Calculated properties

Formula & Space group & Case & Theory & Seebeck coefficient α with DOS-proportional scattering at an n-type carrier density of 10²⁰ cm⁻³ and 600 K [μV/K] & Thermoelectric power for 10²⁰ holes/cm³ at 600 K in the DOS scattering model [μV/K] \\
\hline
tetragonal tin disulfide & I-42d & temperature: 600, doping: 20 & scattering in proportion to the density of states in r2SCAN with spin-orbit coupling & -42 & 240 \\
rhombohedral Au$_3$K$_2$RbAs$_2$ & R-3m & - & Boltzmann transport with scattering in proportion to the density of states (r2SCAN's bands fitted to HSE06's, with spin-orbit coupling) & -24 & 72 \\
rhombohedral InGeTe & R-3m & temperature: 600, doping: 20 & scattering in proportion to the density of states in r2SCAN with spin-orbit coupling & -25 & 9 \\
orthorhombic AuKTe & Pmma & temperature: 600, doping: 20 & scattering in proportion to the density of states in r2SCAN with spin-orbit coupling & -107 & 199 \\
monoclinic SnSeS & P2$_1$/m & temperature: 600, doping: 20 & scattering in proportion to the density of states in r2SCAN with spin-orbit coupling & -190 & 139 \\